Calculated properties

aminated m-HfO2(001) surface with bridging NH2 and bridging OH coverages of 3.8 and 3.8 nm⁻², respectively, Hf atom (in C8H25HfN4; bonded to 4 N, and to O and N of the surface) of reacted Hf(NMe2)4 (turned into C8H25HfN4 (with H from the slab, on N and O)), adsorbate coverage of 0.95 per nm² by r2SCAN on r2SCAN+rVV10 geometries (remark: the surface is metastable, as it has a lower form; other products may be lower) → ground-state QTAIM charge of Hf 2.48 e, QTAIM charge of Hf in the presence of the core hole, including the hole's charge 2.50 e, Bader electrons gained by the adsorbate upon core-hole creation (overestimates the charge transfer) 0.25